Crystal & Case & Theory & Remark & Total energy relative to the ferroelectric orthorhombic phase (Pca21) [meV per formula unit] \\
\hline
antipolar orthorhombic (Pbca) Hf0.75Zr0.25O2 with La on 12.5% of the cation sites and compensating vacancies on 3.12% of the O sites & stress-free, one quasi-random Hf21Zr7La4O62 cell & HSE06 on r²SCAN+rVV10 geometries & not checked against measurements & 1.2 \\
monoclinic (P21/c) ZrO$_{2}$ with La on 6.25% of cation sites and F on 3.12% of anion sites & stress-free, one quasi-random Zr30La2O62F2 cell & HSE06 on r²SCAN+rVV10 geometries & not checked against measurements & -42.3 \\
t-phase ZrO$_{2}$ (space group P42/nmc) with 6.25 cation% Mg and 12.5 cation% Ta & stress-free, one quasi-random Zr26Ta4Mg2O64 cell & DFT (r2SCAN) & the same calculation in r2SCAN+rVV10 missed its lab check & 25.9 \\
t-phase Hf$_{0.5}$Zr$_{0.5}$O$_{2}$ (space group P42/nmc) with 9.38 cation% Al and 9.38 cation% V & stress-free, one quasi-random Hf13Zr13Al3V3O64 cell & r²SCAN+rVV10 & this method missed its lab check; the tetragonal cell is distorted, and is tetragonal only on average & -48.5 \\
tetragonal P42/nmc phase of Hf$_{0.5}$Zr$_{0.5}$O$_{2}$ with La on 6.25% of the cation sublattice, 1.56% of O sites vacant for charge compensation and a further 3.12% vacant without compensation & stress-free, one quasi-random Hf15Zr15La2O61 cell & DFT-PBEsol & the same calculation in r2SCAN+rVV10 missed its lab check; the tetragonal cell is distorted, and is tetragonal only on average & 10.2 \\
tetragonal (P42/nmc) Hf0.5Zr0.5O2 with La on 6.25% of the cation sites, Ce on 3.12% of the cation sites and compensating vacancies on 1.56% of the O sites & stress-free, one quasi-random Zr15Hf14La2CeO63 cell & DFT-PBEsol & the same calculation in r2SCAN+rVV10 missed its lab check & 10.3 \\
monoclinic P21/c ZrO$_{2}$ co-doped with Sc (9.38%) and V (9.38%) on the cation sublattice & stress-free, one quasi-random Zr26Sc3V3O64 cell & r²SCAN+rVV10 & not checked against measurements & -23.9 \\
t-phase Hf$_{0.75}$Zr$_{0.25}$O$_{2}$ (P42/nmc) with 12.5% Gd (cation-site basis) and 3.12% compensating O vacancies (O-site basis) & stress-free, one quasi-random Hf21Zr7Gd4O62 cell & HSE06 on r²SCAN+rVV10 geometries & the same calculation in r2SCAN+rVV10 missed its lab check; nearer to cubic than to tetragonal & -2.3 \\
monoclinic P21/c HfO$_{2}$ co-doped with Y (9.38%) and V (9.38%) on the cation sublattice & stress-free, one quasi-random Hf26Y3V3O64 cell & r²SCAN+rVV10 & not checked against measurements & -14.6 \\
monoclinic (P21/c) Hf$_{0.5}$Zr$_{0.5}$O$_{2}$ with Sc on 6.25% of cation sites and Cl on 3.12% of anion sites & stress-free, one quasi-random Hf15Zr15Sc2O62Cl2 cell & HSE06 on r²SCAN+rVV10 geometries & not checked against measurements & -65.5 \\
tetragonal (P42/nmc) Hf0.75Zr0.25O2 with Ti on 3.12% of the cation sites & stress-free, one quasi-random Hf23Zr8TiO64 cell & HSE06 on r²SCAN+rVV10 geometries & the same calculation in r2SCAN+rVV10 missed its lab check & 55.6 \\
gallium and vanadium co-doped HfO$_{2}$, antipolar orthorhombic phase (Pbca), at 9.38% and 9.38% of cation sites, respectively & stress-free, one quasi-random Hf26Ga3V3O64 cell & DFT (LDA) & not checked against measurements & 19.0 \\